Computed values

compound; symmetry; theory; result; observed
BaLaMn2O6; P4/mmm; PBE+U; largest spin moment on one atom 3.630 μB; -
rhombohedral Ge1 O2; No. 155; BLYP; theoretical band gap 3.14 eV; Ge1 O2 (rutile, P42/mnm): optical gap = 5.35 eV (direct-allowed transition)